Computed values

HSE06 gives a substitutional Sb impurity at the Bi site (Sb(Bi)) in Bi₆TeO₁₂ [R-3, rhombohedral] (1 in 12) a theoretical widest gap in the density of states around E_F of 3.662 eV and a theoretical energy gap between occupied and unoccupied states of 3.662 eV. HSEsol predicts that SnGe2Si5 [P3m1] has an electronic density of states near the Fermi level (within about 0.4 eV) of 0.073 states/eV per atom. r2SCAN gives Mg₂CdZn₂Se₅ [I-4m2, tetragonal] a volume per atom of 25.3 Å^3/atom. PET-OMat-S (machine-learned potential) predicts that Si₈Ge₅CSn₂ [Pm, monoclinic] has a polycrystalline longitudinal elastic wave velocity v_l of 5.418 km/s, a shear sound speed (polycrystalline) of 2.995 km/s and a Debye temperature from elastic constants of 357.1 K.